{"formula": "3C-CSi", "case": "Si-site Au, 3C polytype, charge -2, spin 1/2, about Cs symmetry, nucleus: C with 3 Si at 1.80 to 1.83 Å and 1 Au at 2.14 Å, 3.47 Å from the atom with the most spin, mean of 2 alike", "xc": "HSE06", "smallest-magnitude principal component of the carbon-13 HFC tensor [MHz]": -0.11, "principal ¹³C hyperfine coupling constant of intermediate magnitude [MHz]": -0.92, "largest-magnitude principal component of the carbon-13 HFC tensor [MHz]": 24.2, "core spin-polarisation contribution to the ¹³C Fermi contact term [MHz]": -9.44}